DFT results

crystal & symmetry & system & theory & remark & Voronoi spin population of the atom [electrons] \\
\hline
HfO2 & Pca21 & F on O's site next to Ti on Hf's site, charge -1, spin 1, on the O site with 3 Hf at a mean 2.10 Å, about C1 symmetry, nucleus: Hf with 7 O at 2.06 to 2.29 Å, 3.48 Å from the atom with the most spin & r2SCAN on HSE06 geometries & the electron may be partly the host's own & 0.007 \\